DFT results

formula  symmetry  case  functional  magnetic moment [Bohr magnetons per atom]
MnGaB(110) surface  No. 65  11.1 Å slab  r2SCAN meta-GGA  0.71